First-principles data

Calculations on Cr7SbO12 [Cm] with r²SCAN yield a largest atomic spin magnetic moment of 3.110 μB.